Simulation summary

r²SCAN gives H at the symmetric Σ9 (221)[1-10] tilt GB in Mo (bcc) (interstitial solute, N/A = 3.36 nm⁻²) a nearest-neighbor H-Mo distance (shortest) of 1.92 angstrom, a hydrogen solute charge by Bader partitioning of -0.49 e and a normal expansion relative to the clean grain boundary of 0.07 angstrom.